Computed values

cubic silver arsenate [#218], Al substitutional on As (AlAs), 1 of 4 replaced
functional: AM05
density of states within about 0.4 eV of the Fermi level: 0.397 states/eV per atom

thortveitite-type scandium pyrogermanate [#12], Ni substitutional on Ge (NiGe), 1 of 8 replaced
functional: r2SCAN+rVV10
net spin moment of the cell: 4 μB
largest spin moment on one atom: 2.081 μB